Calculated properties

1. gaseous SiF4(PMe3), name: tetrafluoro(trimethylphosphine)silicon: ωB97M-V//ωB97X-D3(BJ) (remark: the ion is at best metastable) Si 3s share of the extra electron's orbital in the fragmented anion 36 %, Si 3p share of the extra electron's orbital in the fragmented anion 29 %, F 2p share of the extra electron's orbital in the fragmented anion 22 %, share of the extra electron's orbital in the fragmented anion that lies outside the free atoms' occupied shells 10 %, root-mean-square radius of the extra electron's orbital in the fragmented anion 1.7 Å